Calculated properties

| crystal | symmetry | method | volume [Å³/atom] |
|---|---|---|---|
| HfCoSn | P-62m | DFT (r2SCAN) | 17.2 |
| Cs-Nb-Sn compound Cs2NbSn5 | Cmcm, no. 63 | DFT (r2SCAN) | 42.7 |
| barium lanthanum bismuth oxide (Ba2LaBiO6) | I4/m, no. 87 | hybrid DFT (HSE06) | 16.9 |
| scandium nickel aluminum silicide (ScNiAlSi) | Cmc21, no. 36 | DFT-PBE | 14.9 |